First-principles data

reaction Ru(cymene)(tmm)* → Ru(CH2C(CH)CH2)(cymene)* + H* on Ru(0001) precovered with 3.8 NH per nm², 1.59 nm² cell, cymene: p-cymene, tmm: trimethylenemethane by RPBE//rev-vdW-DF2 (remark: the reactant is unbound in this method, so this means little; the top lies below the separated reactants or products) => activation energy from the adsorbed reactant -0.30 eV
dissociation of adsorbed cyclo[CH₂CH₂CH₂CH₂CH₂CH₂CH₂CH₂] into cyclo[CH₂CH₂CH₂CH₂CH₂CH₂CH₂CH]* and H* on Ir(100) by rev-vdW-DF2 (remark: this method missed its lab check) => activation energy from the adsorbed reactant 0.41 eV, E_TS − E(gas-phase reactant) -0.45 eV
N(CH₃)₂ ligand loss, Mo((CH₃)₃CN)2(N(CH₃)₂)2(ads) → Mo((CH₃)₃CN)2(N(CH₃)₂)(ads) + N(CH₃)₂(ads), on Mo(321) with 7.8 O atoms/nm² preadsorbed, surface cell area 1.67 nm² by r2SCAN+rVV10//rev-vdW-DF2 (remark: the same calculation in rev-vdW-DF2 missed its lab check on clean surfaces' barriers; the layer rearranges into a higher form than its reference, and a lower one may exist; it may split as it lands) => activation energy from the adsorbed reactant 0.59 eV
the reaction Rh(C2H4)2(Cp)* → Rh(C2H4)(Cp)* + C2H4* on Rh(211) precovered with 11.2 H per nm², 1.78 nm² cell by rev-vdW-DF2 (remark: this method missed its lab check on clean surfaces' barriers; an adsorbate's ring lies on the surface, and has nearly left its metal; an adsorbed state may be short-lived; further bonds break past the saddle) => activation energy from the adsorbed reactant 0.01 eV
the reaction Si3H8* → SiH3SiH2* + SiH3* on Si-terminated CoSi2(111) precovered with 1.8 PF3 per nm², 1.12 nm² cell by rev-vdW-DF2 (remark: this method missed its lab check on clean surfaces' barriers) => activation energy from the adsorbed reactant 0.83 eV, E_TS − E(gas-phase reactant) 0.22 eV, difference in gas-referenced transition-state energy between the covered and clean surfaces (covered − clean) -0.02 eV